Simulation summary

[HSE06] tetragonal BaBe8As2P4 in I-4m2: theoretical least direct gap = 0.38 eV
[HSE06] La2Sc2TeSe5 in Amm2: theoretical least direct gap = 1.10 eV
[HSE06+D3] tetragonal cadmium gold gallium telluride Cd2AuGaTe4 in I-42m: theoretical least direct gap = 1.02 eV, theoretical band gap with spin-orbit coupling = 0.79 eV, density = 6.72 g/cm³, energy above competing phases = 33 meV/atom
[HSE06] CuSi2N3 in Cmc21: theoretical least direct gap = 3.76 eV
[HSE06] orthorhombic ZnIrSbSeS in Pca21: theoretical least direct gap = 2.21 eV
[HSE06] tetragonal strontium aluminum tungsten oxide Sr4Al6WO16 in I-4: theoretical least direct gap = 5.22 eV
[HSE06] trigonal AgBiSnSeS2 in P3m1: theoretical least direct gap = 0.91 eV
[HSE06+D3] rhombohedral Ca2TeBr2 in R3m: theoretical least direct gap = 3.82 eV, density = 3.95 g/cm³, energy above competing phases = 11 meV/atom
[HSE06] tetragonal Cs3LiMgSe2I2 in I-4m2: theoretical least direct gap = 4.10 eV, theoretical band gap with spin-orbit coupling = 3.94 eV
[HSE06] tetragonal ordered K0.5Li0.5Si in I41/acd: theoretical least direct gap = 2.08 eV
[HSE06] orthorhombic barium copper tin selenide Ba3Cu2Sn2Se8 in Fdd2: theoretical least direct gap = 2.15 eV, density = 5.30 g/cm³, energy above competing phases = 12 meV/atom
[HSE06] C2H4B7N7 in Pm: theoretical least direct gap = 5.84 eV
[r²SCAN] monoclinic CsHgSbTe3 in Cc: theoretical least direct gap = 1.02 eV
[HSE06] orthorhombic ordered InAs0.25P0.75 in Pmn21: theoretical least direct gap = 1.22 eV
[HSE06] Ca2PbZr3O9 in Pnma: theoretical least direct gap = 4.61 eV
[HSE06] cubic nitrosyl hexafluoroarsenate ((NO)(AsF6)) in I213: theoretical least direct gap = 5.10 eV
[HSE06] K6Mg3As4S16 in I-43d: theoretical least direct gap = 3.14 eV, density = 2.40 g/cm³, energy above competing phases = 8 meV/atom
[HSE06] tetragonal thallium cadmium niobium oxide Tl4CdNb2O8 in P-4: theoretical least direct gap = 2.92 eV, theoretical band gap with spin-orbit coupling = 2.61 eV
[HSE06] rhombohedral WB2S4 in R-3m: theoretical least direct gap = 2.64 eV
[HSE06] trigonal Be2PoTe in P3m1: theoretical least direct gap = 2.77 eV
[r2SCAN+rVV10] trigonal thallium bismuth telluride TlBi3Te2 in P-3m1: theoretical least direct gap = 0.26 eV
[HSE06] rhombohedral cobalt aluminum rhodium sulfide Co2AlRh3S8 in R-3m: theoretical least direct gap = 1.59 eV
[HSE06] triclinic Cs2CuVTe3S in P-1: theoretical least direct gap = 1.74 eV, theoretical band gap with spin-orbit coupling = 1.50 eV
[HSE06] orthorhombic CdZn(CN2)2 in I212121: theoretical least direct gap = 4.51 eV